Relaxed structures from a DFT study of In on Nb's site at the 1/2⟨111⟩ edge dislocation in Nb (Im-3m)

They can include metastable forms and reference structures, such as a clean host or a free molecule. Learned potentials proposed many of the starting structures, and made any amorphous part.

The defect in the dipole's cell (InNb413), relaxed in PBEsol with the first 230 atoms held:
414
Lattice="32.6508 0 0 0.5205 27.8185 -2.6723 0 0 8.0168" pbc="T T T"
Nb 3.41 17.716 -1.375
Nb 6.192 17.789 -1.361
Nb 11.879 22.409 -1.353
Nb 11.954 26.943 -1.353
Nb 9.033 27.004 -1.351
Nb 8.995 17.804 -1.336
Nb 11.789 17.762 -1.32
Nb 3.279 22.367 -1.34
Nb 6.155 22.422 -1.344
Nb 9.017 22.437 -1.348
Nb 3.171 26.859 -1.346
Nb 6.121 26.969 -1.348
Nb 3.302 5.685 -0.053
Nb 6.39 5.885 -0.086
Nb 0.581 1.146 -0.026
Nb 3.584 1.307 -0.032
Nb 12.477 1.31 0.004
Nb 6.557 1.438 -0.029
Nb 9.505 1.443 -0.002
Nb 21.5 5.403 -0.008
Nb 27.224 5.407 -0.016
Nb 18.624 5.462 0.002
Nb 30.104 5.469 -0.021
Nb 0.351 5.561 -0.037
Nb 15.724 5.557 0.021
Nb 12.765 5.692 0.037
Nb 21.573 10.046 -0.038
Nb 24.371 10.016 -0.019
Nb 27.172 10.042 0.006
Nb 18.805 10.137 -0.041
Nb 29.946 10.129 0.016
Nb 16.091 10.279 -0.03
Nb 32.67 10.267 0.012
Nb 2.693 10.448 0
Nb 13.425 10.468 -0.014
Nb 5.356 10.669 -0.003
Nb 10.761 10.688 -0.009
Nb 8.059 10.792 -0.005
Nb 2.559 15.285 -0.034
Nb 13.566 15.306 0.016
Nb 5.293 15.411 -0.029
Nb 10.831 15.423 0.014
Nb 8.061 15.461 -0.008
Nb 2.405 20.04 -0.023
Nb 5.227 20.105 -0.019
Nb 8.063 20.132 -0.009
Nb 10.899 20.116 -0.001
Nb 2.25 24.59 0.007
Nb 5.172 24.683 -0.001
Nb 8.065 24.728 -0.011
Nb 10.952 24.707 -0.021
Nb 9.659 5.895 0.06
Nb 4.67 8.166 1.25
Nb 7.227 8.385 1.241
Nb 32.135 3.3 1.299
Nb 2.482 3.455 1.286
Nb 5.515 3.633 1.29
Nb 8.533 3.694 1.328
Nb 20.587 7.726 1.312
Nb 23.418 7.691 1.316
Nb 26.255 7.699 1.328
Nb 29.085 7.746 1.334
Nb 17.778 7.8 1.318
Nb 31.895 7.833 1.331
Nb 15.009 7.916 1.344
Nb 2.006 7.959 1.305
Nb 31.684 12.628 1.341
Nb 1.711 12.812 1.332
Nb 15.299 12.77 1.318
Nb 4.395 12.996 1.317
Nb 12.624 12.958 1.338
Nb 7.131 13.103 1.322
Nb 9.905 13.091 1.343
Nb 4.333 17.747 1.3
Nb 7.125 17.8 1.319
Nb 9.928 17.796 1.343
Nb 4.239 22.39 1.33
Nb 7.11 22.431 1.327
Nb 9.97 22.432 1.323
Nb 4.16 26.903 1.324
Nb 12.938 26.906 1.319
Nb 7.095 26.991 1.324
Nb 10.002 26.994 1.32
Nb 14.587 3.4 1.363
Nb 11.556 3.588 1.361
Nb 12.324 8.103 1.392
Nb 9.76 8.363 1.449
Nb 12.713 17.734 1.354
Nb 1.583 1.199 2.643
Nb 4.579 1.356 2.639
Nb 7.54 1.46 2.65
Nb 31.067 5.497 2.647
Nb 1.327 5.598 2.631
Nb 4.307 5.744 2.611
Nb 7.445 5.911 2.619
Nb 22.504 10.029 2.639
Nb 19.723 10.1 2.63
Nb 16.988 10.227 2.637
Nb 0.761 15.171 2.644
Nb 3.465 15.334 2.638
Nb 6.213 15.436 2.649
Nb 3.344 20.066 2.65
Nb 11.918 24.685 2.648
Nb 13.477 1.254 2.675
Nb 10.491 1.409 2.674
Nb 19.585 5.438 2.669
Nb 25.314 5.388 2.658
Nb 28.182 5.424 2.655
Nb 16.697 5.521 2.687
Nb 13.761 5.641 2.702
Nb 10.708 5.841 2.738
Nb 25.306 10.019 2.662
Nb 28.101 10.064 2.683
Nb 30.86 10.171 2.688
Nb 0.913 10.322 2.68
Nb 14.311 10.4 2.653
Nb 3.578 10.52 2.668
Nb 11.655 10.622 2.663
Nb 6.257 10.727 2.669
Nb 8.96 10.781 2.669
Nb 14.467 15.253 2.684
Nb 11.748 15.392 2.689
Nb 8.987 15.458 2.673
Nb 6.172 20.118 2.656
Nb 9.008 20.131 2.667
Nb 11.842 20.102 2.672
Nb 3.228 24.626 2.676
Nb 6.139 24.705 2.668
Nb 9.026 24.729 2.659
Nb 5.519 8.267 3.889
Nb 30.165 3.218 3.98
Nb 0.478 3.348 3.967
Nb 15.587 3.345 4.031
Nb 3.492 3.516 3.958
Nb 12.568 3.525 4.036
Nb 6.523 3.672 3.973
Nb 9.539 3.677 4.014
Nb 21.529 7.71 3.985
Nb 24.364 7.689 3.992
Nb 27.2 7.711 4.003
Nb 18.711 7.77 3.987
Nb 30.025 7.771 4.008
Nb 0.172 7.871 3.996
Nb 15.926 7.873 4.006
Nb 2.905 8.016 3.965
Nb 13.208 8.029 4.043
Nb 8.07 8.384 3.988
Nb 16.19 12.708 3.986
Nb 32.579 12.689 4.011
Nb 2.602 12.876 4
Nb 13.518 12.897 4.004
Nb 5.299 13.046 3.986
Nb 8.057 13.111 4.001
Nb 10.819 13.059 4.019
Nb 2.492 17.678 3.969
Nb 5.261 17.772 3.977
Nb 8.06 17.805 4
Nb 10.86 17.782 4.021
Nb 5.198 22.408 4.001
Nb 8.063 22.436 3.999
Nb 10.923 22.423 3.994
Nb 2.176 26.812 4.002
Nb 5.144 26.94 3.997
Nb 8.065 27.003 3.995
Nb 10.976 26.972 3.992
Nb 10.613 8.295 4.126
Nb 2.585 1.254 5.315
Nb 5.571 1.402 5.312
Nb 11.483 1.362 5.349
Nb 8.523 1.462 5.334
Nb 20.543 5.418 5.339
Nb 26.268 5.395 5.329
Nb 29.142 5.445 5.326
Nb 32.032 5.528 5.313
Nb 2.31 5.639 5.299
Nb 5.342 5.82 5.266
Nb 23.437 10.02 5.318
Nb 26.24 10.027 5.343
Nb 20.645 10.069 5.304
Nb 17.893 10.18 5.306
Nb 15.199 10.337 5.321
Nb 1.804 10.383 5.349
Nb 12.541 10.544 5.335
Nb 4.464 10.599 5.34
Nb 9.86 10.743 5.339
Nb 7.158 10.771 5.339
Nb 1.658 15.23 5.313
Nb 4.376 15.377 5.312
Nb 7.136 15.454 5.328
Nb 4.285 20.088 5.324
Nb 7.117 20.128 5.332
Nb 9.954 20.126 5.343
Nb 4.203 24.656 5.346
Nb 7.102 24.72 5.337
Nb 9.988 24.722 5.328
Nb 17.661 5.49 5.352
Nb 14.746 5.596 5.37
Nb 11.752 5.76 5.393
Nb 8.58 5.912 5.356
Nb 29.026 10.093 5.359
Nb 31.768 10.217 5.36
Nb 9.91 15.445 5.353
Nb 12.66 15.353 5.362
Nb 31.147 3.257 6.648
Nb 1.477 3.4 6.634
Nb 4.504 3.579 6.631
Nb 3.794 8.084 6.621
Nb 6.368 8.347 6.551
Nb 16.581 3.294 6.699
Nb 13.58 3.459 6.709
Nb 10.547 3.64 6.699
Nb 7.53 3.692 6.659
Nb 19.647 7.746 6.658
Nb 22.473 7.699 6.658
Nb 25.31 7.691 6.669
Nb 28.143 7.726 6.677
Nb 16.848 7.834 6.669
Nb 30.961 7.8 6.679
Nb 1.093 7.912 6.66
Nb 14.101 7.968 6.701
Nb 8.903 8.386 6.742
Nb 17.082 12.647 6.652
Nb 30.786 12.571 6.689
Nb 0.82 12.751 6.68
Nb 14.409 12.833 6.669
Nb 3.497 12.938 6.667
Nb 11.725 13.014 6.689
Nb 6.211 13.083 6.66
Nb 8.982 13.107 6.681
Nb 11.458 8.194 6.768
Nb 25.28 17.042 -1.351
Nb 22.576 17.087 -1.359
Nb 27.978 17.199 -1.357
Nb 19.896 17.28 -1.35
Nb 30.636 17.419 -1.363
Nb 0.67 17.586 -1.375
Nb 20.631 22.059 -1.395
Nb 17.661 22.235 -1.381
Nb 14.758 22.345 -1.364
Nb 20.929 26.472 -1.351
Nb 17.932 26.638 -1.356
Nb 14.927 26.807 -1.353
Nb 17.238 17.5 -1.339
Nb 14.543 17.658 -1.321
In 23.843 21.952 -1.331
Nb 27.132 21.98 -1.289
Nb 30.128 22.161 -1.313
Nb 33.043 22.279 -1.33
Nb 23.892 26.38 -1.34
Nb 26.844 26.416 -1.327
Nb 29.828 26.554 -1.327
Nb 32.831 26.711 -1.337
Nb 21.832 19.524 -0.157
Nb 19.236 19.803 -0.056
Nb 24.354 0.838 -0.003
Nb 21.434 0.864 0.003
Nb 27.28 0.882 -0.006
Nb 18.48 0.972 0.004
Nb 30.239 0.998 -0.014
Nb 15.482 1.137 0.005
Nb 24.36 5.388 -0.013
Nb 24.381 14.704 -0.019
Nb 21.62 14.767 -0.039
Nb 27.142 14.757 -0.002
Nb 18.921 14.94 -0.023
Nb 29.842 14.925 -0.015
Nb 16.251 15.133 -0.002
Nb 32.516 15.111 -0.026
Nb 24.4 19.429 0.011
Nb 29.528 19.786 0.018
Nb 32.26 19.933 -0.013
Nb 16.508 19.965 -0.019
Nb 13.718 20.063 -0.001
Nb 25.879 24.142 0.01
Nb 19.849 24.318 -0.036
Nb 22.849 24.265 0.032
Nb 28.913 24.287 0.024
Nb 16.829 24.493 -0.039
Nb 31.936 24.459 0.02
Nb 13.865 24.626 -0.03
Nb 26.918 19.518 0.107
Nb 21.689 22 1.239
Nb 20.497 3.148 1.341
Nb 23.393 3.103 1.33
Nb 26.283 3.117 1.321
Nb 17.568 3.247 1.35
Nb 29.189 3.185 1.313
Nb 20.69 12.438 1.292
Nb 23.45 12.363 1.308
Nb 26.227 12.375 1.334
Nb 28.978 12.47 1.346
Nb 17.974 12.585 1.3
Nb 23.478 17.033 1.314
Nb 26.183 17.066 1.319
Nb 20.781 17.204 1.318
Nb 28.864 17.281 1.32
Nb 18.128 17.439 1.328
Nb 31.524 17.48 1.305
Nb 1.576 17.635 1.296
Nb 15.451 17.614 1.346
Nb 18.66 22.197 1.284
Nb 1.354 22.311 1.338
Nb 15.723 22.315 1.304
Nb 12.837 22.393 1.317
Nb 24.878 26.368 1.33
Nb 21.903 26.467 1.349
Nb 27.845 26.46 1.342
Nb 18.928 26.583 1.32
Nb 30.831 26.606 1.342
Nb 1.18 26.763 1.332
Nb 15.927 26.753 1.317
Nb 28.127 22.06 1.372
Nb 31.095 22.208 1.353
Nb 25.052 21.879 1.457
Nb 22.681 19.452 2.523
Nb 22.534 14.732 2.639
Nb 19.813 14.872 2.641
Nb 20.118 19.738 2.582
Nb 17.425 19.921 2.64
Nb 20.867 24.243 2.644
Nb 17.829 24.436 2.635
Nb 14.845 24.587 2.64
Nb 25.324 0.837 2.664
Nb 19.465 0.938 2.67
Nb 22.41 0.853 2.671
Nb 28.255 0.906 2.661
Nb 31.233 1.042 2.654
Nb 16.482 1.084 2.676
Nb 22.452 5.396 2.663
Nb 25.308 14.706 2.66
Nb 28.049 14.808 2.669
Nb 30.734 14.99 2.653
Nb 17.141 15.071 2.665
Nb 27.757 19.654 2.742
Nb 30.425 19.845 2.68
Nb 0.535 19.973 2.654
Nb 14.652 20.037 2.669
Nb 23.889 24.133 2.667
Nb 26.899 24.184 2.689
Nb 29.936 24.355 2.696
Nb 32.932 24.506 2.686
Nb 25.202 19.403 2.761
Nb 22.72 21.913 3.859
Nb 21.464 3.127 4.011
Nb 24.357 3.101 3.998
Nb 27.25 3.134 3.988
Nb 18.549 3.209 4.021
Nb 21.606 12.403 3.966
Nb 24.377 12.357 3.988
Nb 27.149 12.398 4.013
Nb 18.873 12.529 3.967
Nb 29.885 12.519 4.018
Nb 24.376 17.013 3.988
Nb 21.678 17.126 3.988
Nb 27.085 17.132 3.989
Nb 19.01 17.361 3.991
Nb 29.746 17.357 3.985
Nb 32.418 17.538 3.972
Nb 16.348 17.56 4.012
Nb 13.632 17.701 4.025
Nb 19.658 22.13 3.955
Nb 29.126 22.126 4.041
Nb 32.075 22.244 4.02
Nb 2.317 22.34 4.006
Nb 16.701 22.278 3.971
Nb 13.798 22.371 3.986
Nb 22.909 26.387 4.01
Nb 25.878 26.426 3.993
Nb 19.924 26.526 3.995
Nb 28.837 26.508 4.017
Nb 16.927 26.694 3.989
Nb 31.83 26.66 4.012
Nb 13.931 26.858 3.992
Nb 26.068 21.935 4.088
Nb 20.965 19.601 5.213
Nb 23.382 0.839 5.343
Nb 26.292 0.849 5.336
Nb 20.459 0.891 5.347
Nb 17.484 1.028 5.35
Nb 29.244 0.951 5.331
Nb 32.234 1.095 5.322
Nb 14.479 1.196 5.349
Nb 23.406 5.39 5.334
Nb 23.457 14.711 5.317
Nb 26.229 14.725 5.341
Nb 20.715 14.813 5.309
Nb 28.947 14.866 5.335
Nb 18.03 15.003 5.33
Nb 31.625 15.051 5.322
Nb 15.358 15.194 5.35
Nb 23.503 19.45 5.254
Nb 18.333 19.865 5.302
Nb 31.337 19.891 5.341
Nb 1.469 20.006 5.322
Nb 15.583 20.001 5.334
Nb 12.78 20.086 5.344
Nb 21.89 24.189 5.318
Nb 24.92 24.226 5.3
Nb 18.851 24.366 5.306
Nb 15.837 24.542 5.308
Nb 12.888 24.659 5.317
Nb 28.628 19.72 5.379
Nb 27.913 24.241 5.368
Nb 30.939 24.408 5.369
Nb 1.268 24.55 5.355
Nb 26.059 19.433 5.458
Nb 22.527 12.38 6.645
Nb 19.78 12.482 6.638
Nb 22.429 3.111 6.68
Nb 25.319 3.107 6.668
Nb 19.524 3.174 6.691
Nb 28.218 3.159 6.657
Nb 25.302 12.363 6.669
Nb 28.065 12.431 6.688

The defect in the dipole's cell (InNb413), relaxed in PBEsol with the first 229 atoms held:
414
Lattice="32.6508 0 0 0.5205 27.8185 -2.6723 0 0 8.0168" pbc="T T T"
Nb 3.41 17.716 -1.375
Nb 6.192 17.789 -1.361
Nb 11.879 22.409 -1.353
Nb 11.954 26.943 -1.353
Nb 9.033 27.004 -1.351
Nb 8.995 17.804 -1.336
Nb 11.789 17.762 -1.32
Nb 6.155 22.422 -1.344
Nb 9.017 22.437 -1.348
Nb 3.171 26.859 -1.346
Nb 6.121 26.969 -1.348
Nb 3.302 5.685 -0.053
Nb 6.39 5.885 -0.086
Nb 3.584 1.307 -0.032
Nb 12.477 1.31 0.004
Nb 6.557 1.438 -0.029
Nb 9.505 1.443 -0.002
Nb 21.5 5.403 -0.008
Nb 27.224 5.407 -0.016
Nb 18.624 5.462 0.002
Nb 30.104 5.469 -0.021
Nb 0.351 5.561 -0.037
Nb 15.724 5.557 0.021
Nb 12.765 5.692 0.037
Nb 21.573 10.046 -0.038
Nb 24.371 10.016 -0.019
Nb 27.172 10.042 0.006
Nb 18.805 10.137 -0.041
Nb 29.946 10.129 0.016
Nb 16.091 10.279 -0.03
Nb 32.67 10.267 0.012
Nb 2.693 10.448 0
Nb 13.425 10.468 -0.014
Nb 5.356 10.669 -0.003
Nb 10.761 10.688 -0.009
Nb 8.059 10.792 -0.005
Nb 2.559 15.285 -0.034
Nb 13.566 15.306 0.016
Nb 5.293 15.411 -0.029
Nb 10.831 15.423 0.014
Nb 8.061 15.461 -0.008
Nb 5.227 20.105 -0.019
Nb 8.063 20.132 -0.009
Nb 10.899 20.116 -0.001
Nb 13.863 24.626 -0.031
Nb 5.172 24.683 -0.001
Nb 8.065 24.728 -0.011
Nb 10.952 24.707 -0.021
Nb 9.659 5.895 0.06
Nb 4.67 8.166 1.25
Nb 7.227 8.385 1.241
Nb 17.57 3.249 1.349
Nb 32.135 3.3 1.299
Nb 2.482 3.455 1.286
Nb 5.515 3.633 1.29
Nb 8.533 3.694 1.328
Nb 20.587 7.726 1.312
Nb 23.418 7.691 1.316
Nb 26.255 7.699 1.328
Nb 29.085 7.746 1.334
Nb 17.778 7.8 1.318
Nb 31.895 7.833 1.331
Nb 15.009 7.916 1.344
Nb 2.006 7.959 1.305
Nb 17.977 12.588 1.302
Nb 31.684 12.628 1.341
Nb 1.711 12.812 1.332
Nb 15.299 12.77 1.318
Nb 4.395 12.996 1.317
Nb 12.624 12.958 1.338
Nb 7.131 13.103 1.322
Nb 9.905 13.091 1.343
Nb 4.333 17.747 1.3
Nb 7.125 17.8 1.319
Nb 9.928 17.796 1.343
Nb 4.239 22.39 1.33
Nb 7.11 22.431 1.327
Nb 9.97 22.432 1.323
Nb 12.837 22.391 1.317
Nb 4.16 26.903 1.324
Nb 12.938 26.906 1.319
Nb 7.095 26.991 1.324
Nb 10.002 26.994 1.32
Nb 14.587 3.4 1.363
Nb 11.556 3.588 1.361
Nb 12.324 8.103 1.392
Nb 9.76 8.363 1.449
Nb 12.713 17.734 1.354
Nb 1.583 1.199 2.643
Nb 4.579 1.356 2.639
Nb 7.54 1.46 2.65
Nb 31.067 5.497 2.647
Nb 1.327 5.598 2.631
Nb 4.307 5.744 2.611
Nb 7.445 5.911 2.619
Nb 22.504 10.029 2.639
Nb 19.723 10.1 2.63
Nb 16.988 10.227 2.637
Nb 3.465 15.334 2.638
Nb 6.213 15.436 2.649
Nb 11.918 24.685 2.648
Nb 13.477 1.254 2.675
Nb 10.491 1.409 2.674
Nb 19.585 5.438 2.669
Nb 22.454 5.392 2.662
Nb 28.182 5.424 2.655
Nb 16.697 5.521 2.687
Nb 13.761 5.641 2.702
Nb 10.708 5.841 2.738
Nb 25.306 10.019 2.662
Nb 28.101 10.064 2.683
Nb 30.86 10.171 2.688
Nb 0.913 10.322 2.68
Nb 14.311 10.4 2.653
Nb 3.578 10.52 2.668
Nb 11.655 10.622 2.663
Nb 6.257 10.727 2.669
Nb 8.96 10.781 2.669
Nb 14.467 15.253 2.684
Nb 11.748 15.392 2.689
Nb 8.987 15.458 2.673
Nb 6.172 20.118 2.656
Nb 9.008 20.131 2.667
Nb 11.842 20.102 2.672
Nb 6.139 24.705 2.668
Nb 9.026 24.729 2.659
Nb 5.519 8.267 3.889
Nb 0.478 3.348 3.967
Nb 15.587 3.345 4.031
Nb 3.492 3.516 3.958
Nb 12.568 3.525 4.036
Nb 6.523 3.672 3.973
Nb 9.539 3.677 4.014
Nb 21.529 7.71 3.985
Nb 24.364 7.689 3.992
Nb 27.2 7.711 4.003
Nb 18.711 7.77 3.987
Nb 30.025 7.771 4.008
Nb 0.172 7.871 3.996
Nb 15.926 7.873 4.006
Nb 2.905 8.016 3.965
Nb 13.208 8.029 4.043
Nb 8.07 8.384 3.988
Nb 16.19 12.708 3.986
Nb 32.579 12.689 4.011
Nb 2.602 12.876 4
Nb 13.518 12.897 4.004
Nb 5.299 13.046 3.986
Nb 8.057 13.111 4.001
Nb 10.819 13.059 4.019
Nb 13.632 17.699 4.026
Nb 5.261 17.772 3.977
Nb 8.06 17.805 4
Nb 10.86 17.782 4.021
Nb 5.198 22.408 4.001
Nb 8.063 22.436 3.999
Nb 10.923 22.423 3.994
Nb 5.144 26.94 3.997
Nb 13.928 26.86 3.991
Nb 8.065 27.003 3.995
Nb 10.976 26.972 3.992
Nb 10.613 8.295 4.126
Nb 14.479 1.197 5.348
Nb 2.585 1.254 5.315
Nb 5.571 1.402 5.312
Nb 11.483 1.362 5.349
Nb 8.523 1.462 5.334
Nb 20.543 5.418 5.339
Nb 26.268 5.395 5.329
Nb 29.142 5.445 5.326
Nb 32.032 5.528 5.313
Nb 2.31 5.639 5.299
Nb 5.342 5.82 5.266
Nb 23.437 10.02 5.318
Nb 26.24 10.027 5.343
Nb 20.645 10.069 5.304
Nb 17.893 10.18 5.306
Nb 15.199 10.337 5.321
Nb 1.804 10.383 5.349
Nb 12.541 10.544 5.335
Nb 4.464 10.599 5.34
Nb 9.86 10.743 5.339
Nb 7.158 10.771 5.339
Nb 1.658 15.23 5.313
Nb 4.376 15.377 5.312
Nb 7.136 15.454 5.328
Nb 4.285 20.088 5.324
Nb 7.117 20.128 5.332
Nb 9.954 20.126 5.343
Nb 12.782 20.083 5.344
Nb 4.203 24.656 5.346
Nb 7.102 24.72 5.337
Nb 9.988 24.722 5.328
Nb 12.888 24.658 5.317
Nb 17.661 5.49 5.352
Nb 14.746 5.596 5.37
Nb 11.752 5.76 5.393
Nb 8.58 5.912 5.356
Nb 29.026 10.093 5.359
Nb 31.768 10.217 5.36
Nb 15.363 15.196 5.351
Nb 9.91 15.445 5.353
Nb 12.66 15.353 5.362
Nb 31.147 3.257 6.648
Nb 1.477 3.4 6.634
Nb 4.504 3.579 6.631
Nb 3.794 8.084 6.621
Nb 6.368 8.347 6.551
Nb 16.581 3.294 6.699
Nb 13.58 3.459 6.709
Nb 10.547 3.64 6.699
Nb 7.53 3.692 6.659
Nb 19.647 7.746 6.658
Nb 22.473 7.699 6.658
Nb 25.31 7.691 6.669
Nb 28.143 7.726 6.677
Nb 16.848 7.834 6.669
Nb 30.961 7.8 6.679
Nb 1.093 7.912 6.66
Nb 14.101 7.968 6.701
Nb 8.903 8.386 6.742
Nb 17.082 12.647 6.652
Nb 0.82 12.751 6.68
Nb 14.409 12.833 6.669
Nb 3.497 12.938 6.667
Nb 11.725 13.014 6.689
Nb 6.211 13.083 6.66
Nb 8.982 13.107 6.681
Nb 11.458 8.194 6.768
Nb 23.698 21.887 -1.485
Nb 25.286 17.025 -1.351
Nb 22.583 17.082 -1.357
Nb 27.99 17.18 -1.351
Nb 19.908 17.305 -1.354
Nb 30.647 17.413 -1.358
Nb 0.674 17.589 -1.373
Nb 20.628 22.084 -1.399
Nb 17.666 22.238 -1.38
Nb 14.759 22.341 -1.364
Nb 26.859 26.446 -1.361
Nb 20.913 26.484 -1.358
Nb 17.921 26.645 -1.361
Nb 14.922 26.81 -1.355
Nb 17.251 17.506 -1.336
Nb 14.549 17.659 -1.321
Nb 27.056 21.974 -1.258
Nb 30.097 22.167 -1.308
Nb 33.039 22.283 -1.329
Nb 3.278 22.368 -1.34
Nb 23.887 26.371 -1.344
Nb 29.827 26.548 -1.335
Nb 32.826 26.708 -1.338
Nb 24.383 19.433 -0.057
Nb 21.858 19.542 -0.143
Nb 24.355 0.836 -0.012
Nb 21.44 0.862 -0.006
Nb 27.271 0.871 -0.016
Nb 18.479 0.982 -0.002
Nb 30.234 0.991 -0.02
Nb 0.583 1.146 -0.028
Nb 15.478 1.142 0.003
Nb 24.36 5.388 -0.013
Nb 24.376 14.704 -0.019
Nb 21.621 14.771 -0.035
Nb 27.141 14.753 0.003
Nb 18.927 14.946 -0.017
Nb 29.847 14.918 -0.009
Nb 16.256 15.135 0
Nb 32.521 15.109 -0.023
Nb 19.245 19.814 -0.049
Nb 29.537 19.773 0.029
Nb 32.263 19.937 -0.007
Nb 2.406 20.04 -0.024
Nb 16.512 19.96 -0.015
Nb 13.719 20.06 -0.002
Nb 22.875 24.156 -0.031
Nb 25.905 24.247 -0.049
Nb 19.839 24.318 -0.046
Nb 28.902 24.285 0.017
Nb 16.819 24.497 -0.044
Nb 31.925 24.454 0.018
Nb 2.247 24.59 0.007
Nb 26.947 19.491 0.123
Nb 20.497 3.148 1.34
Nb 23.394 3.103 1.328
Nb 26.284 3.117 1.317
Nb 29.191 3.186 1.308
Nb 20.689 12.442 1.294
Nb 23.447 12.365 1.308
Nb 26.222 12.376 1.334
Nb 28.976 12.468 1.347
Nb 23.484 17.054 1.314
Nb 26.189 17.07 1.324
Nb 20.793 17.222 1.322
Nb 28.877 17.254 1.319
Nb 18.138 17.444 1.332
Nb 31.538 17.474 1.309
Nb 1.581 17.634 1.297
Nb 15.456 17.612 1.349
In 24.88 21.947 1.319
Nb 21.619 22.006 1.262
Nb 18.63 22.192 1.286
Nb 1.354 22.315 1.339
Nb 15.719 22.31 1.303
Nb 21.916 26.434 1.313
Nb 24.873 26.376 1.327
Nb 27.83 26.448 1.337
Nb 18.925 26.589 1.31
Nb 30.821 26.599 1.339
Nb 1.175 26.76 1.33
Nb 15.921 26.757 1.315
Nb 28.118 22.031 1.374
Nb 31.097 22.203 1.356
Nb 22.719 19.458 2.516
Nb 22.531 14.736 2.638
Nb 19.82 14.886 2.648
Nb 0.763 15.17 2.644
Nb 20.146 19.749 2.607
Nb 17.434 19.92 2.647
Nb 3.344 20.068 2.65
Nb 20.839 24.269 2.627
Nb 17.814 24.445 2.625
Nb 14.841 24.587 2.638
Nb 22.411 0.844 2.667
Nb 25.327 0.844 2.659
Nb 19.47 0.931 2.669
Nb 28.261 0.912 2.66
Nb 31.233 1.042 2.652
Nb 16.482 1.085 2.674
Nb 25.314 5.391 2.657
Nb 25.3 14.707 2.663
Nb 28.05 14.796 2.673
Nb 30.74 14.98 2.657
Nb 17.146 15.074 2.667
Nb 25.28 19.439 2.72
Nb 30.441 19.837 2.688
Nb 0.539 19.974 2.657
Nb 14.653 20.031 2.669
Nb 23.833 24.235 2.699
Nb 26.864 24.167 2.679
Nb 29.901 24.332 2.691
Nb 32.92 24.504 2.686
Nb 3.228 24.626 2.676
Nb 27.814 19.571 2.775
Nb 22.68 21.953 3.903
Nb 19.631 22.155 3.948
Nb 21.466 3.127 4.006
Nb 24.357 3.101 3.995
Nb 27.25 3.134 3.987
Nb 18.551 3.209 4.016
Nb 30.167 3.217 3.981
Nb 21.603 12.406 3.968
Nb 24.372 12.358 3.99
Nb 27.145 12.396 4.014
Nb 18.874 12.534 3.97
Nb 29.886 12.514 4.02
Nb 24.387 17.017 3.991
Nb 27.089 17.106 3.994
Nb 21.683 17.154 3.991
Nb 29.765 17.336 3.994
Nb 19.028 17.383 3.999
Nb 32.429 17.534 3.977
Nb 16.358 17.564 4.016
Nb 2.491 17.679 3.969
Nb 29.099 22.102 4.04
Nb 32.06 22.248 4.021
Nb 2.316 22.343 4.007
Nb 16.687 22.276 3.969
Nb 13.796 22.367 3.986
Nb 22.886 26.439 4.01
Nb 25.856 26.376 3.994
Nb 19.92 26.538 3.984
Nb 28.832 26.496 4.007
Nb 16.922 26.702 3.985
Nb 31.825 26.652 4.009
Nb 2.174 26.81 4
Nb 26.036 21.896 4.131
Nb 23.575 19.417 5.212
Nb 21.019 19.681 5.243
Nb 23.384 0.841 5.334
Nb 26.299 0.85 5.327
Nb 20.45 0.903 5.335
Nb 29.242 0.942 5.327
Nb 17.479 1.034 5.343
Nb 32.23 1.09 5.321
Nb 23.407 5.389 5.333
Nb 23.449 14.712 5.318
Nb 26.224 14.723 5.34
Nb 20.716 14.825 5.312
Nb 28.953 14.852 5.342
Nb 18.036 15.013 5.334
Nb 31.63 15.048 5.324
Nb 18.347 19.873 5.306
Nb 31.345 19.893 5.35
Nb 1.47 20.012 5.323
Nb 15.585 20 5.336
Nb 24.868 24.128 5.333
Nb 21.854 24.204 5.307
Nb 18.817 24.388 5.298
Nb 15.826 24.544 5.307
Nb 28.656 19.71 5.407
Nb 27.886 24.217 5.355
Nb 30.924 24.4 5.362
Nb 1.264 24.549 5.354
Nb 26.096 19.432 5.457
Nb 22.523 12.38 6.645
Nb 19.778 12.483 6.639
Nb 22.431 3.111 6.676
Nb 25.321 3.105 6.664
Nb 19.526 3.178 6.688
Nb 28.219 3.156 6.654
Nb 25.299 12.36 6.671
Nb 28.064 12.427 6.691
Nb 30.788 12.569 6.69
